Calculated properties

compound, space group, case, theory, result
diphosphorus triselenide, "P-3m1, #164", -, rev-vdW-DF2, volume 21.7 Å³ per atom
Ta3Ir5, Amm2, at 3 GPa, r2SCAN meta-GGA, lowest optical phonon at the zone centre (negative if imaginary) 83.28 cm⁻¹
BeMgSn2As4, "I-4, #82", -, r2SCAN meta-GGA, density 4.771 g/cm³; mean distance to the nearest neighbour 2.414 Å; lattice constant a 5.809 Å; lattice constant c 11.77 Å; mean distance from the Mg site to its 4 nearest neighbours 2.582 Å
NaHgBiBr3Cl3, "P1, #1", -, r2SCAN meta-GGA, volume 33.1 Å³ per atom